Simulation summary

Within PW91, a (001)-oriented surface of orthorhombic iron antimonide (FeSb2) [Pnnm, no. 58] (6.2-Å-thick slab) (remark: doubtful: it includes the strain energy of another functional's geometry) is found to have a surface formation energy of 1.12 J/m2.
tetragonal strontium niobium lead oxide (Sr2NbPbO6) [P4/mmm, no. 123] was studied in DFT (PBE), where its computed Eg equals 0.00 eV.
Within DFT (PBE), tetragonal HgTeWO6 [P-421m, no. 113] is found to have a bulk modulus B of 41 GPa.
A nanosheet of ordered W0.5Mo0.5S2 was studied in DFT (PBE), where its conduction band minimum below the vacuum level equals 4.12 eV.
Within DFT (PBEsol), the (110) surface of BeSnP2 [I-42d] (5.7 Å film) is found to have a conduction band minimum below the vacuum level of 5.16 eV.
Within DFT (PBEsol), the (010) surface of TiPdSi2 [P21/m] (5.3 Å film) is found to have a surface formation energy of 1.59 J/m2.
monoclinic LuInGaAlO6 [Cm, no. 8] was studied in PBE+D3, where its electron effective mass m* equals 0.28 m0.
Within r2SCAN meta-GGA, rhombohedral indium scandium oxide (InSc3O6) [R3, no. 146] is found to have an enthalpy of formation of -3.32 eV per atom.
rhombohedral calcium nitride (Ca2N) [R-3m, no. 166] was studied in PBE+D3(BJ) (remark: doubtful: it includes the strain energy of another functional's geometry), where its enthalpy of formation equals -0.85 eV per atom.
Within DFT (PBE), the point defect Sb_Si in rhombohedral HfSiC2 [R3m, no. 160] (ε_biaxial = +2.25%, strain plane (0001) in the ordered-cell basis, doping level 1/7) is found to have a maximum spin magnetic moment on a single atom of 0.080 μ_B.
Within rev-vdW-DF2, orthorhombic niobium molybdenum selenide (NbMo3Se8) [Pmm2, no. 25] (remark: doubtful) is found to have a density of states within about 0.4 eV of the Fermi energy of 0.289 states/eV per atom.
The point defect Ag_Hg (site 1 of 3) in triclinic Cd3Hg3Se2Te4 [P1, no. 1] (sublattice concentration 1/6) was studied in DFT (PBEsol), where its substitutional energy equals 0.55 eV.